First-principles data

* Ti$_2$PtSi$_2$ [Immm, orthorhombic]: PET-OMat-S (machine-learned potential) formation energy -0.84 eV per atom
* TiHfGe [P4/nmm]: DFT-PBEsol resistivity times mean free path, ρλ (along c) 27.11 10⁻¹⁶ Ω m², Poisson's ratio (Hill average) 0.342
* SrCuGe [P6$_3$/mmc, hexagonal]: hybrid DFT (HSE06) density of states within about 0.2 eV of the Fermi level 0.465 states/eV per atom
* Ni$_6$CoSb [P-6m2, hexagonal]: PBEsol+SOC density of states within about 0.2 eV of the Fermi level 1.198 states/eV per atom, largest spin moment on one atom 1.865 μB, largest orbital moment on one atom, in size 0.113 μB